Compound & Case & Theory & Electron affinity [eV] \\
\hline
Mo1 Se2 & nanosheet, ε_biax = -0.5% in plane & GGA-PBEsol & 3.75 \\
Mo1 Te2 & nanosheet, in-plane uniaxial ε = +0.8%, ⊥ shortest lattice translation & HSE06@PBE & 3.30 \\